Simulation summary

O_i near the interfaces of the Hf$_{0.5}$Zr$_{0.5}$O$_{2}$/SiO$_{2}$/Si(001) stack (interface 4, SiO$_{2}$ against the lower (001) face of Si, 0.1 Å into the Si, bonded to 2 Si when charged 0, to 2 Si when charged -2) was studied in HSE06 (remark: one site in one model; one charge is only metastable; the defect moves or rebonds away from this site; not converged with the cell's size; its depth differs with its charge; this method missed its lab check), where its energy of the -1/-2 charge transition level above the valence-band maximum of silicon equals 1.81 eV, its CTL (-1/-2) depth below the Si CBM equals -0.68 eV, its Fermi level above the amorphous Hf$_{0.5}$Zr$_{0.5}$O$_{2}$ VBM at which charge states -1 and -2 have equal formation energy equals 5.10 eV, its energy from the -1/-2 transition level up to the amorphous Hf$_{0.5}$Zr$_{0.5}$O$_{2}$ CBM equals 0.21 eV, its Fermi level above the amorphous SiO$_{2}$ VBM at which charge states -1 and -2 have equal formation energy equals 5.62 eV and its energy from the -1/-2 transition level up to the amorphous SiO$_{2}$ CBM equals 1.85 eV.

Within TASK, an O vacancy with added 2 H near the interface of HfSiO4 on Si(001) (0.4 Å into the amorphous HfSiO4 from interface 1, the upper (001) face of Si against HfSiO4) (remark: one site in one model; a metastable level in HSE06; its depth differs with its charge; the same calculation in HSE06 missed its lab check) is found to have an energy of the +2/+1 charge transition level above the valence-band maximum of silicon of 0.62 eV.

an O vacancy with added 2 H near the interface of SiO2 on Si(001) (model 3) (within non-crystalline SiO$_{2}$, 5.6 Å from interface no. 1) was studied in TASK (remark: one site in one model; one charge is only metastable; the passivant doesn't stay bonded at the defect; includes a wider rearrangement of the stack; its depth differs with its charge; the same calculation in HSE06 missed its lab check), where its energy of the +2/0 charge transition level above the valence-band maximum of silicon equals -1.89 eV.

Within HISS, a regular Si-Si bond with added 2 H near the interface of Si4O5N2 on Si(001) (1.0 Å into the Si from interface 1) (remark: one site in one model; a metastable level in HSE06; its rebonding leaves an atom further out short of a bond; the defect moves or rebonds away from this site; the same calculation in HSE06 missed its lab check) is found to have an energy of the +2/+1 charge transition level above the valence-band maximum of silicon of 0.72 eV.

Within HSE06, Si-site C complexed with H in the vicinity of the Si(001)–HfO$_{2}$ interface (3.2 Å below the upper HfO$_{2}$/Si(001) interface (interface 1), in the Si) (remark: one site in one model; the passivant doesn't stay bonded at the defect; its depth differs with its charge; this method missed its lab check) is found to have an energy of the +1/-1 charge transition level above the valence-band maximum of silicon of 1.10 eV.

Within HSE06, H_i near the interfaces of the ZrO$_{2}$/SiO$_{2}$/Si(001) stack (0.7 Å into amorphous SiO$_{2}$ from interface 2, the first SiO$_{2}$/ZrO$_{2}$ interface, bonded to 1 O at charge +1 and to 1 Zr at charge -1) (remark: one site in one model; one charge is only metastable; the H stays a proton, with its electrons on the stack's own atoms; this method missed its lab check) is found to have an energy of the +1/0 charge transition level above the valence-band maximum of silicon of 2.61 eV, a CTL (+1/0) depth below the Si CBM of -1.48 eV, a Fermi level above the amorphous SiO$_{2}$ VBM at which charge states +1 and 0 have equal formation energy of 6.13 eV, an energy from the +1/0 transition level up to the amorphous SiO$_{2}$ CBM of 1.35 eV, a Fermi level above the amorphous ZrO$_{2}$ VBM at which charge states +1 and 0 have equal formation energy of 5.70 eV and an energy from the +1/0 transition level up to the amorphous ZrO$_{2}$ CBM of -0.63 eV.

interstitial hydrogen near the Al$_{2}$O$_{3}$/Si(001) heterointerface (0.0 Å into the amorphous Al2O3 from interface 2, the lower (001) face of Si against Al2O3, bonded to 1 Si at charge +1, bonded to 1 Si at charge -1) was studied in HSE06 (remark: one site in one model; this method missed its lab check), where its energy of the +1/-1 charge transition level above the valence-band maximum of silicon equals 0.22 eV, its CTL (+1/-1) depth below the Si CBM equals 0.90 eV, its Fermi level above the amorphous Al$_{2}$O$_{3}$ VBM at which charge states +1 and -1 have equal formation energy equals 3.65 eV and its energy from the +1/-1 transition level up to the amorphous Al$_{2}$O$_{3}$ CBM equals 1.79 eV.

Within TASK, a Si monovacancy near the interface between Si$_{3}$N$_{4}$ and Si(001) (3.8 Å into Si from interface 1, 4-fold Si-coordinated site) (remark: one site in one model; the defect moves or rebonds away from this site; includes a wider rearrangement of the stack; its rebonding leaves an atom further out short of a bond; not converged with the cell's size; the same calculation in HSE06 missed its lab check) is found to have an energy of the -1/-2 charge transition level above the valence-band maximum of silicon of 0.70 eV.

Within HISS, a Si vacancy near the interface of Si2N2O on Si(001) (2.3 Å into the Si from interface 1, at a site bonded to 4 Si) (remark: one site in one model; one charge is only metastable; a nearby site is lower; a lower state of another sort isn't counted; includes a wider rearrangement of the stack; the same calculation in HSE06 missed its lab check) is found to have an energy of the 0/-1 charge transition level above the valence-band maximum of silicon of 1.73 eV.